First-principles data

Pnma Ni3B(011) on P63/mmc Ru(10-11), fit 2
functional: r2SCAN+rVV10
work of separation per unit area: 4.77 J m-2
shortest nearest-neighbour distance across the interface: 2.19 Å
contact potential across the interface: -0.130 eV

trigonal Cs2PtC2(10-10) grown on hexagonal MoSe2(0001)
functional: r2SCAN+rVV10
work of separation per unit area: 0.305 J m-2
shortest nearest-neighbour distance across the interface: 3.74 Å
interface dipole: -2.38 eV

R-3 CaSnO3(01-12) on 6H SiC(0001)B
functional: r2SCAN+rVV10
work of separation per unit area: 2.15 J m-2
shortest nearest-neighbour distance across the interface: 1.61 Å
interface dipole: -0.774 eV

monoclinic Co2Al9(001) grown on SiC(100) [F-43m]
functional: r2SCAN+rVV10
shortest nearest-neighbour distance across the interface: 1.82 Å

Sc4Cu2In5 in P2/m, no. 10
functional: DFT (r2SCAN)
calculated density: 6.41 g cm⁻³
decomposition energy ΔE_d (compound minus competing phases): 20 meV atom⁻¹
energy of cohesion: 3.71 eV atom⁻¹
DOS(E_F): 0.49 per eV per atom

I41md TaAs(101) on P-3m1 Li2CeN2(10-11)
functional: r2SCAN+rVV10 with HSE06 band edges
remark: this method failed a lab check: a barrier's change between two metals on one substrate
n-SBH: 0.776 eV
p-SBH: 1.90 eV

tetragonal LuPO4(100) grown on hexagonal MoSe2(0001)
functional: r2SCAN+rVV10
work of separation per unit area: 0.368 J m-2
shortest nearest-neighbour distance across the interface: 3.06 Å
interface dipole: 0.157 eV

monoclinic AlNbO4(001)/hexagonal WSe2(0001) interface
functional: r2SCAN+rVV10 with HSE06 band edges
valence band offset E_v(AlNbO4) − E_v(WSe2): -3.00 eV
conduction band offset E_c(AlNbO4) − E_c(WSe2): 0.705 eV

L12 HfIr3(111) grown on rhombohedral KLaTe2(01-12), lattice match 2
functional: r2SCAN+rVV10
remark: this method failed a lab check: work of separation
work of separation per unit area: 1.81 J m-2

In0.1875Al0.125Ga0.6875As/Al0.625Ga0.375As0.8125Sb0.1875 on GaAs(001)
functional: HSE06 with spin–orbit coupling
conduction band offset E_c(Al0.625Ga0.375As0.8125Sb0.1875) − E_c(In0.1875Al0.125Ga0.6875As): 0.275 eV
valence band offset E_v(In0.1875Al0.125Ga0.6875As) − E_v(Al0.625Ga0.375As0.8125Sb0.1875): 0.0374 eV
computed band gap E_g of In0.1875Al0.125Ga0.6875As: 1.23 eV
computed band gap E_g of Al0.625Ga0.375As0.8125Sb0.1875: 1.54 eV

cubic ZrRu(110) grown on cubic RuSi(110)
functional: r2SCAN+rVV10
shortest nearest-neighbour distance across the interface: 2.27 Å
interface dipole: -1.01 eV

HgNi2S3 in P-3m1, no. 164
functional: DFT (r2SCAN)
computed bandgap energy: 0.00 eV

cubic Mg2Sn(111)/cubic Rb2PbCl6(111) interface
functional: r2SCAN+rVV10 with HSE06 band edges
valence band offset E_v(Mg2Sn) − E_v(Rb2PbCl6): 2.65 eV
conduction band offset E_c(Mg2Sn) − E_c(Rb2PbCl6): 0.414 eV

tetragonal InGaP2(112) [zincblende (110)]/cubic AlP(110) interface
functional: r2SCAN+rVV10 with HSE06 band edges
valence band offset E_v(InGaP2) − E_v(AlP): 0.758 eV
conduction band offset E_c(InGaP2) − E_c(AlP): 0.273 eV

fcc Au(111) grown on TiSi2(111) [Fddd]
functional: r2SCAN+rVV10
work of separation per unit area: 2.12 J m-2
shortest nearest-neighbour distance across the interface: 2.34 Å
contact potential across the interface: 0.625 eV

CrSc on amorphous HfO2
functional: r2SCAN with HSE06 band edges
remark: a learned potential made the glass; doubtful
p-SBH: 4.57 eV